First-principles data

Formula & System & Functional & Remark & Result \\
\hline
Pca2₁ HfO2 with 6.25% Si on the cation sites & biaxially strained (-2%) (001) film, single Hf30Si2O64 SQS, coherent polarization reversal by exchange of the polar and nonpolar spacer layers & DFT-PBEsol & not checked against measurements & ΔEsw (switching barrier) 54.8 meV per formula unit; energy of the switched state relative to the initial state, with the dopant sites unchanged 0.0 meV per formula unit; half the switched polarization along c 50.9 μC cm⁻² \\
polar o-HfO2 (Pca2_1) with a cation sublattice that is 6.25% W and 3.12% vacant, the vacancies compensating the W & fully relaxed, one Hf29W2O64 SQS, uniform switching through the tetragonal P4_2/nmc structure & HSE06 on r2SCAN+rVV10 geometries & not checked against measurements; the tetragonal structure is distorted & ΔEsw (switching barrier) 55.8 meV per formula unit \\
polar orthorhombic HfO2 (space group Pca2_1) with compensating V_O on 1.56% of O sites and Y on 6.25% of cation sites, the dopants filling adjacent cation planes normal to the b axis in turn & polarization flipped uniformly in a stress-free Hf30Y2O63 cell, polar layers and nonpolar spacers trading roles & DFT (LDA) & not checked against measurements; the band's highest image may be no saddle; another path to the same state is lower & ΔEsw (switching barrier) 142.7 meV per formula unit \\
Pca2₁ ZrO2 with 3.12% Ge on the cation sites & fully relaxed, one Zr31GeO64 SQS, uniform switching through the tetragonal P4_2/nmc structure & HSE06 on r2SCAN+rVV10 geometries & not checked against measurements & ΔEsw (switching barrier) 19.6 meV per formula unit \\
wurtzite AlN with compensating vacancies on 4.17% of the cation sites and compensating vacancies on 4.17% of the N sites & stress-free, Al46N46 cell, uniform polarization reversal through the layered hexagonal structure & DFT-PBEsol & not checked against measurements & ΔEsw (switching barrier) 117.4 meV per formula unit; energy of the switched state relative to the initial state, with the dopant sites unchanged -0.1 meV per formula unit \\
Pca2₁ HfO2:N (3.12% anion-site substitution, 1.56% of O sites vacant for charge compensation) & polarization flipped uniformly in a stress-free Hf32O61N2 cell, polar layers and nonpolar spacers trading roles & r2SCAN+rVV10 & not checked against measurements; another path to the same state is lower & ΔEsw (switching barrier) 113.9 meV per formula unit \\
wurtzite Al0.67Sc0.33N with 50% Ga on the cation sublattice & stress-free, one Ga24Sc16Al8N48 SQS, homogeneous ferroelectric reversal along the path through the layered-hexagonal nonpolar reference & HSE06 on r2SCAN+rVV10 geometries & not checked against measurements & ΔEsw (switching barrier) 188.8 meV per formula unit \\
polar orthorhombic (Pca21) Hf0.5Zr0.5O2 with Gd on 6.25% of the cation sites and compensating vacancies on 1.56% of the O sites & (111) film at +3% biaxial strain, one quasi-random Hf15Zr15Gd2O63 cell, lowest unconstrained path found for polarization reversal in 32 formula units & DFT (LDA) & not checked against measurements & ΔEsw (switching barrier) 10.2 meV per formula unit \\
polar orthorhombic (Pca21) ZrO2 with Sn on 3.12% of the cation sites & stress-free, one quasi-random Zr31SnO64 cell, lowest unconstrained path found for polarization reversal in 32 formula units & HSE06 on r2SCAN+rVV10 geometries & not checked against measurements & ΔEsw (switching barrier) 36.4 meV per formula unit \\
Pca2₁ ZrO2 with 12.5% Bi on cation sites, compensated by vacancies on 3.12% of O sites & fully relaxed, one Zr28Bi4O62 SQS, lowest unconstrained polarization switching pathway found for 32 f.u. & DFT-r2SCAN & not checked against measurements & ΔEsw (switching barrier) 68.2 meV per formula unit \\
Mg-doped wurtzite ZnO (50% of cations replaced), dopants in full columns along [0001] & no applied stress, Zn24Mg24O48 supercell, polarization reversed uniformly by way of the layered hexagonal phase & DFT-r2SCAN & not checked against measurements & ΔEsw (switching barrier) 44.4 meV per formula unit; energy of the switched state relative to the initial state, with the dopant sites unchanged 0.0 meV per formula unit \\
polar orthorhombic (Pca21) Hf0.5Zr0.5O2 with Ca on 3.12% of the cation sites and compensating vacancies on 1.56% of the O sites & (111) film at -1% biaxial strain, one quasi-random Zr16Hf15CaO63 cell, uniform polarization reversal through the tetragonal structure & DFT-r2SCAN & not checked against measurements & ΔEsw (switching barrier) 59.4 meV per formula unit; energy of the switched state relative to the initial state, with the dopant sites unchanged 20.5 meV per formula unit; half the switched polarization along c 49.1 μC cm⁻² \\
Pca2₁ Hf0.5Zr0.5O2 with 6.25% Ba on cation sites, compensated by vacancies on 3.12% of O sites & 0 GPa, one Hf15Zr15Ba2O62 quasirandom supercell, spatially uniform +P to −P switching, cross-plane oxygen motion through Pbcm & r2SCAN+rVV10 & not checked against measurements & ΔEsw (switching barrier) 125.4 meV per formula unit; energy of the switched state relative to the initial state, with the dopant sites unchanged 0.0 meV per formula unit; half the switched polarization along c 60.0 μC cm⁻² \\
wurtzite-type AlN with magnesium substituted on 25% and tantalum on 12.5% of the cation sites & (0001) layer, +1% biaxial strain, one quasi-random Al30Mg12Ta6N48 structure, lowest polarization-inversion path found with no constraint on the path, 48 formula units & HSE06 on r2SCAN+rVV10 geometries & not checked against measurements & ΔEsw (switching barrier) 56.9 meV per formula unit \\
polar orthorhombic (Pca21) Hf0.5Zr0.5O2 & stress-free, one quasi-random Hf16Zr16O64 cell, lowest unconstrained path found for polarization reversal in 32 formula units & HSE06 on r2SCAN+rVV10 geometries & not checked against measurements & ΔEsw (switching barrier) 67.8 meV per formula unit \\
polar orthorhombic (Pca21) Hf0.5Zr0.5O2 with Y on 12.5% of the cation sites and Nb on 12.5% of the cation sites & stress-free, one quasi-random Hf12Zr12Y4Nb4O64 cell, lowest unconstrained path found for polarization reversal in 32 formula units & DFT-PBEsol & not checked against measurements & ΔEsw (switching barrier) 22.3 meV per formula unit \\